Computed values

Calculations on Se6 Sn1 V1 Zr1 (Cm) with rVV10 yield a density of states within about 0.2 eV of the Fermi level of 0.544 states/eV per atom, a spin polarisation near the Fermi level of 53.19 % and a largest spin moment on one atom of 1.130 μB.

Calculations on Cu4 Mo1 Pt5(101) surface (P4/mmm) (d_slab = 10.9 Å) with GGA-PBEsol yield a density of states within about 0.2 eV of the Fermi level of 0.805 states/eV per atom.